Computed values

At the rev-vdW-DF2 level, solid Ti(C10H21N3)(C5H5)2 (C10H21N3 has SMILES CC(C)N=C([N-]C(C)C)[N-]C(C)C) (4 formula units per primitive cell of the P21/c molecular crystal) (remark: the crystal's bond lengths may be wrong, to judge by measurements) shows a mean Ti-N bond length of 1.984 Å, a mean Ti-C bond length of 2.444 Å, a shortest intermolecular H-H contact of 2.12 Å, a shortest intermolecular C-H contact of 2.70 Å and a shortest intermolecular C-C contact of 3.50 Å.
At the rev-vdW-DF2 level, solid Ti(C11H13N3)(NMe2)2 (C11H13N3 has SMILES CN(Cc1ccc[n-]1)Cc1ccc[n-]1) (molecular solid, space group P212121, 4 formula units in the primitive cell) shows a mean Ti-N bond length of 2.040 Å, a shortest intermolecular C-H contact of 2.72 Å, a shortest intermolecular H-H contact of 2.20 Å and a shortest intermolecular C-C contact of 3.36 Å.
According to rev-vdW-DF2, solid Ti2(C6H18N4Si)2(NMe2)4 (C6H18N4Si has SMILES CN(C)[Si]([N-2])(N(C)C)N(C)C) (molecular crystal, sp. gr. P-1, Z(primitive) = 1) has a mean Ti-N bond length of 1.930 Å, a mean bridged Ti-Ti distance of 2.819 Å, a shortest intermolecular H-H contact of 2.13 Å, a shortest intermolecular N-H contact of 2.65 Å and a shortest intermolecular C-H contact of 2.82 Å.